r2SCAN+rVV10 predicts that ZrCl4 adsorbed on dried amorphous SiO2, with strained, exposed Si and 1.4 free OH per nm² (coverage 0.69 per nm², intact) (remark: one small patch, and a learned potential made the glass; the surface is metastable, as it has a lower form; at best metastable, as a reacted form is lower in r2SCAN+rVV10) has a d_min(Zr_ads-O_surf) of 2.35 Å and a largest Δr(Zr–Cl) upon adsorption of 0.066 Å.
vdW-DF2 predicts that F adatom on a bare NiAl(110) slab (at an adsorbate coverage of 1.08 per square nanometre) has a d_min(F_ads-Al_surf) of 1.70 Å.